Sn2Sr3Ba (space group Pmc21, #26)
functional: DFT (r2SCAN)
V/N: 40.0 Å³/atom

RaPbSi2O6 (space group Cmcm)
functional: DFT (r2SCAN)
splitting of the top two valence bands: 0.00 eV

Mn2AgCs3Br9 (space group P-3m1, #164)
functional: DFT (r2SCAN)
average spin moment ms per Mn site including the moments it induces: 4.49 μ_B

SrAgScF6 (space group P-31c)
functional: DFT (r2SCAN)
electric field gradient (EFG) Vzz at scandium nuclei: 0.29 ×10²¹ V/m²
EFG asymmetry parameter η at the Sc site: 0.00
size of the Sc NMR quadrupolar coupling CQ: 1.52 MHz
frequency of the uppermost Sc NQR line: 0.325 MHz
electric field gradient (EFG) Vzz at fluorine nuclei: -3.39 ×10²¹ V/m²
EFG asymmetry parameter η at the F site: 0.15

YB (space group R-3m, #166)
functional: r²SCAN+rVV10
V/N: 17.1 Å³/atom

N2H8ReF6 (space group P-3m1, #164)
functional: r²SCAN+rVV10
calculated min. direct gap: 2.69 eV
calculated SOC-corrected band gap: 2.30 eV

BaNbB2O6 (space group R-3, #148)
functional: DFT (r2SCAN)
m*_DOS (electrons): 2.7 m_e
CB effective density of states at 300 K: 1.1e+20 cm^-3
energy distance to the next-lowest conduction band with the same spin orientation: 0.11 eV
hole eff. mass: 5.2 m_e
valence-band density-of-states effective mass: 7.6 m_e
effective density of states at the valence band edge at 300 K: 5.3e+20 cm^-3

BP4S3Br3 (space group P21/m, #11)
functional: r²SCAN+rVV10
effective mass of holes at 4° to the ab-plane normal: 1.6 m_e
hole effective mass along the b axis: 5.4 m_e
m* of holes at 4° from the a-axis: 6.4 m_e

PdCo3 (space group I4/mmm, #139)
functional: DFT (r2SCAN)
net magnetization: 1.54 Bohr magnetons per atom

Ca2Pt3AuAl4 (space group P-4m2)
functional: DFT (r2SCAN)
interband imaginary permittivity ε″ at 3 eV: 4.6
interband imaginary permittivity ε″ at 5 eV: 6.0

Mo3Nb5 (space group P4/mmm, #123)
functional: DFT (r2SCAN)
elastic stiffness constant C11: 368 GPa
elastic stiffness constant C12: 126 GPa
elastic stiffness constant C13: 137 GPa
elastic stiffness constant C33: 342 GPa
elastic stiffness constant C44: 39.1 GPa
elastic stiffness constant C66: 40.0 GPa

Rh4SbAs3 (space group Pm, #6)
functional: DFT (r2SCAN)
maximum ρλ over the transport axes: 30.2 ×10⁻¹⁶ Ω m²

MgCd(NO2)4·2H2O (space group C2/c, #15)
functional: DFT (r2SCAN)
shear modulus μ: 10.8 GPa
Young's modulus E: 28.4 GPa
Poisson's coefficient ν: 0.32
mass density: 2.51 g/cm^3
modulus of hydrostatic compression: 25.7 GPa
universal anisotropy index (5G_V/GR + KV/KR − 6): 0.18

RaTa6O16 (space group Amm2)
functional: hybrid DFT (HSE06)
calculated Eg: 3.67 eV

CsIn3Br8 (space group P-3m1)
functional: r²SCAN+rVV10
ab-plane hole mass: 2.8 m_e
hole effective mass along the c axis: 6.9 m_e

Hf6BAs2 (space group P-62m)
functional: DFT (r2SCAN)
real dielectric function ε1(633 nm): 3.2
imaginary relative permittivity (2nk) at 633 nm: 29